Simulation summary

InN$_4$Sc$_2$Y in I4/mmm, No. 139, uniaxially strained by -0.8% along [110] by DFT (PBEsol) => effective mass of electrons 0.31 m_0